formula; system; method; remark; ΔH of reaction at 298 K [kJ mol⁻¹]
the gas-phase reaction Si(OCH3)3(CH2CH2CH3) + Si(OH)(OSiH3)3 → Si(OH)(OCH3)2(CH2CH2CH3) + Si(OCH3)(OSiH3)3; "second reactant: a molecular model of a lone silanol; surface modeled: silica"; PBE0-D3(BJ)//ωB97X-D3(BJ); not checked against measurements; -5.3